crystal  symmetry  case  theory  remark  result
CO-precovered Mo(110) (7.1 CO per nm²) with adsorbed NH2  -  slab area 1.12 × 10⁻¹⁴ cm² per cell  rev-vdW-DF2  -  shortest interfacial N–Mo bond, adsorbate N to surface Mo 2.13 Å; r(N–H) within the adsorbate 1.03 Å
HfZrO4  Pc  Y on Hf's site, polar orthorhombic phase, Hf and Zr in alternate (001) planes, charge -1, atom: Hf with 7 O at 2.00 to 2.27 Å, 3.8 Å from the defect  r²SCAN  -  ground-state partial charge on hafnium from Bader analysis 2.64 e; change in Hf Bader charge relative to the perfect crystal -0.02 e
amorphous InGaZnO4 of low density (5.24 g/cm³)  -  O atom (of a hydroxyl; neighbours Ga at 1.88 Å (which has 4 O), Zn at 1.93 Å (4 O); H at 1.005 Å; 1.0 Å from the defect) at interstitial H (charge +1; as a hydroxyl; nearest metals Ga at 2.5 Å, Zn at 2.5 Å, Zn at 2.9 Å, In at 3.1 Å and In at 3.4 Å)  LAK ΔSCF on r²SCAN geometries  a learned potential made the glass; without the cell's charged background, about 0.2 eV higher per unit of positive charge  O 1s core-level binding energy shift relative to the O average in the defect-free film 1.41 eV
unpassivated Ru(0001) surface  -  reaction ZnEt* → Zn* + Et* (further dissociation; following ZnEt2 → ZnEt* + Et*; the grafted Zn is bonded to three Ru of the surface), slab model with a 1.01 nm² lateral cell  transition-state theory on RPBE//r²SCAN+rVV10  not checked against measurements  lg(k/s⁻¹) at 100 °C 2.1; lg(k/s⁻¹) at 200 °C 4.2; lg(k/s⁻¹) at 300 °C 5.6; lg(k/s⁻¹) at 400 °C 6.6
AlN, layered hexagonal, buckling suppressed by constraint, In dopant on 8.33% of cation sites  -  in-plane lattice fixed to that of wurtzite (0001) at 0% biaxial strain, one Al44In4N48 special quasirandom structure  HSE06 on r²SCAN+rVV10 geometries  this method missed its lab check  calculated band gap (counting any defect levels) 4.23 eV
gaseous GaC6H16NO, the monomer of Ga2(dmae)2(Me)4  -  from the crystal with space group Pna21, hypothetical packing copied from the In analogue  rev-vdW-DF2  -  dipole moment 4.75 D; lowest harmonic vibrational frequency 34 cm^-1
CH3I adsorbed on Al/Sc-terminated Al3Sc(111)  -  -  rev-vdW-DF2  this method missed its lab check  adsorption energy E_ads (negative = bound) -0.78 eV; formation energy (gas-phase references: CH4, HI, H2) -0.12 eV
Ca-doped m-ZrO2 (P21/c), 3.12 cat% Ca, with 1.56% compensating O vacancies  -  epitaxially strained to the (001) plane of the polar phase at +1% biaxial strain, in its own lowest-energy orientation, single Zr31CaO63 SQS  HSE06 on r²SCAN+rVV10 geometries  not checked against measurements  HOMO offset relative to the polar Pca2_1 film, with levels aligned at the anions -0.07 eV; CBM position referenced to the CBM of the polar Pca21 film, using anion alignment 0.16 eV
a-In-Zn-O (cation ratio In:Zn = 1:1)  -  O atom (bonded to 1 In and 2 Zn at 1.91 to 2.16 Å), melt-quench model no. 4, without defects  HSE06 on r²SCAN geometries  such values missed their lab check; a learned potential made the glass  ¹⁷O quadrupole coupling constant (C_Q) 4.05 MHz
4-formula-unit SrTiO3 perovskite supercell with 1 Zr substituted for Ti  -  (001) layer biaxially strained by 0%, P1 space group, pseudocubic a axis no longer than b  r²SCAN+rVV10  not checked against measurements; for one orientation of the dopants; the cell is polar, so this may be a frozen ferroelectric's response; omits the quantum motion that keeps real SrTiO3 non-polar; includes local shifts around the defects  polarization P from ionic displacements and formal charges 13.9 μC/cm2
anatase TiO2  -  (001) film at +1% biaxial strain, space group I41/amd, the ideal anatase cell's axes a ≤ b, single domain at 0 K and fixed strain  LDA  the same calculation in r2SCAN+rVV10 missed its lab check  mean static dielectric constant ε0 53.7; out-of-plane static dielectric constant 27.1; static dielectric constant ε0 in the a direction 67.0; static dielectric constant along b 67.0; εc(0) 27.1
Cu2O(100) with 5.6 bridging OH per nm² (a model of copper's native oxide)  -  reaction Mo(C6H6)2 → C12H11Mo* + H* (by C-H scission), 1.43 nm² cell  rev-vdW-DF2//r²SCAN+rVV10  not checked against measurements; a structure isn't fully relaxed  energy change from isolated reactants to adsorbed products, surface annealed -0.79 eV
bixbyite indium oxide  Ia-3  beryllium-for-indium substitution, 6-fold O-coordinated In site, mean distance 2.19 Å, total magnetic moment 2 μB for q = +1 and 1 μB for q = 0  HSE  the same atoms are lower as another defect  ε(0/+) − Ev 0.87 eV; Ec − ε(0/+) 1.74 eV
O2 surface species on a Mo3Si(110) slab with silicon termination  -  -  RPBE//rev-vdW-DF2  the same calculation in rev-vdW-DF2 missed its lab check on binding energies  harmonic free energy of adsorption at 10 Pa and 200 °C -0.63 eV; harmonic free energy of adsorption at 10 Pa and 300 °C -0.38 eV; harmonic free energy of adsorption at 10 Pa and 400 °C -0.14 eV
Fe-doped, O-deficient tetragonal HfO2 (P42/nmc) with Fe on 6.25% of cation sites and compensating vacancies on 1.56% of O sites  -  fully relaxed Hf30Fe2O63 supercell, one special quasi-random structure  HSE06 on r²SCAN+rVV10 geometries  not checked against measurements; the tetragonal cell is distorted, and is tetragonal only on average  calculated band gap (counting any defect levels) 4.07 eV
gaseous SiBr3I  -  name: tribromoiodosilane  ωB97X-D3(BJ)  -  ZPE correction 0.141 eV; lowest harmonic vibrational frequency 79 cm^-1; largest harmonic wavenumber 512 cm^-1
water attack facilitated by H3PO4(aq) on the SiN_x model cluster Si(NHSiH3)3-NH2 with rupture of the Si–N bond  -  3 additional explicit water molecules, 1 M etchant, associative mechanism  ωB97M-V/SMD//B3LYP-D4  this method missed its lab check  product-complex free energy at 25 °C, referenced to the free reactants -63.7 kJ mol⁻¹
aqueous oxidation of the Si-Si bond of Si(OSiH3)3-SiH3 (a cluster model of silicon under its native oxide) by HO2⁻  -  stepwise oxidative pathway, 1 M etchant, 3 added explicit waters  LC-ωPBE-D3(BJ)/SMD//B3LYP-D4  this method missed its lab check  ΔG(separated reactants → reactant complex) at 25 °C 30.6 kJ mol⁻¹; Gibbs free energy change for forming the intermediate adduct from the separated reactants at 25 °C 10.5 kJ mol⁻¹; G(TS2) − G(separated reactants) for Si–O bond making, Si–Si and O–O bond breaking and H transfer at 25 °C 54.1 kJ mol⁻¹; product-complex free energy at 25 °C, referenced to the free reactants -540.7 kJ mol⁻¹
the gas-phase reaction BH2OCH(CH2N(CH3)2)(CH3) → BH2OCH(CH2NCH3)(CH3) + CH3  -  -  rev-vdW-DF2//PBE0-D3(BJ)  not checked against measurements  reaction enthalpy ΔrH at T = 298 K 263.8 kJ mol⁻¹
SiO2-capped Si0.75Ge0.25(110) pseudomorphically strained to silicon  -  Si vacancy (charge -1; spin moment 1 μB; 4.5 Å into the Si0.75Ge0.25 from the interface; nearest its centre are Si at 2.0 Å, Ge at 2.0 Å and Si at 2.3 Å) in a stack  PBEsol on HSE06 geometries  atoms' shifts narrowly missed their lab check; one small model of the interface  initial-state Si 2p binding-energy shift caused by the defect (mean over 2 atoms 3.9 Å from the defect's centre, the highest in value of 3 sorts there) -0.26 eV; Ge 2p ΔBE due to the defect (initial state, single atom, r = 3.9 Å from the defect centre) -0.25 eV; Si 2p ΔBE due to the defect (initial state, single atom, r = 4.0 Å from the defect centre) -0.37 eV; Si 2p ΔBE due to the defect (initial state, single atom, r = 4.2 Å from the defect centre) -0.34 eV
As6Ge6Na  C2/m  r2SCAN-relaxed structure, b < c < a  PBEsol + Boltzmann transport with a constant mean free path  the same calculation in r2SCAN missed its lab check; so anisotropic that a polycrystal's value can lie far from the mean  effective carrier density derived from the magnitude of the averaged Hall coefficient at 295 K 0.611 ×10²² cm⁻³; Hall mobility per nanometre of carrier mean free path (T = 295 K) 2.83 cm2/V·s
OSG network (SiCOH) of composition Si27C18O45H54 with 1.5 silicon atoms per CH3 group  -  reaction Si-CH3 + H2S → Si-SH + CH4 of one molecule with one Si-CH3 bond, one bond chosen for a low TS, 1.84 Å long, coordination 3 O + 1 C at the attacked Si and 3 H + 1 Si at the leaving C, angles to the bond at that C 109°, 112°, 112°  r²SCAN+rVV10  this method missed its lab check on reaction energies; the glass is a bond-switching model  reaction Gibbs energy including by-product desorption to the gas phase at 25 °C and 1 bar of each gas -0.61 eV; reaction Gibbs energy including by-product desorption to the gas phase at 400 °C and 1 bar of each gas -0.56 eV; reaction Gibbs energy including by-product desorption to the gas phase at 900 °C and 1 bar of each gas -0.47 eV
gas-phase dissociative electron attachment e⁻ + ZnH(NMe2) → ZnH + NMe2⁻  -  -  r²SCAN-D4//ωB97X-D3(BJ)  not checked against measurements  0 K thermochemical limit for the reaction 2.34 eV
amorphous 2:2:1 indium-gallium-zinc oxide  -  O atom (bonded to 3 In; to 4 In without the defect; 3.46 Å from the defect) at interstitial H (charge -1; as a hydroxyl; nearest metals Ga at 2.6 Å, In at 2.6 Å, Ga at 2.6 Å, In at 2.7 Å and Ga at 3.1 Å)  HSE06 on r²SCAN geometries  such values missed their lab check; a learned potential made the glass; it may ionize in a larger cell; metals trap two of the electrons, and in HSE06 such forms are almost never as stable as charge +1  ¹⁷O quadrupole coupling constant (C_Q) -3.63 MHz